SI$_2$ (P4$_2$/mnm) by r2SCAN+D3(BJ) (remark: doubtful) => hole effective mass (harmonic mean over directions) 1.050 m_0
TaAlO$_4$ (C2/c), +0.75% biaxial strain in the (001) plane by HSE06@PBE => calculated band gap 5.30 eV
As$_2$SiO$_5$ (Cmc2$_1$) by SevenNet-l3i5 (machine-learned potential) => ΔE$_f$ -1.70 eV atom⁻¹
WTeO$_6$ (R$\bar{3}$) by PBE => volume per atom 12.7 Å³/atom
PbVSSe$_3$ (P3m1), on the lattice of VSnSSe3 by LDA => DOS within ~0.2 eV of E$_F$ 0.644 states/eV per atom, DOS spin polarization near E$_F$ 31.37 %, maximum local spin moment 0.991 μ_B
SrPbSn2O6 (P4/mmm) by PBE => lowest zone-center optical phonon frequency (negative if imaginary) -88.28 cm-1
CrGeTe$_3$, free-standing 2D crystal, on the lattice of CrSiTe3 by LDA => maximum local spin moment 3.410 μ_B
AlB$_2$N$_3$ (P3m1) by r2SCAN (remark: doubtful: it includes the strain energy of another functional's geometry) => ΔE$_f$ -1.06 eV atom⁻¹
ordered InP$_{0.8}$As$_{0.2}$ (R3m), +2.25% shear strain between [0001] and [1-100] by GFN1-xTB (tight binding) => strain-induced change in total energy 0.816 meV per atom, tangential stress 0.438 GPa
cubic GaN, +1.5% biaxial strain in the (001) plane by PBE => static ε$_r$ 11.3; vs experimental value: unstrained GaN (zincblende, F-43m): static permittivity = 9.3
Bi2BrICl4, sheet, +1.5% biaxial strain in its plane by RPBE (remark: doubtful) => electron affinity 4.37 eV
HfSSe (C2/m) by PET-MAD-S 1.6+D3(BJ) (machine-learned potential) => volume per atom 24.1 Å³/atom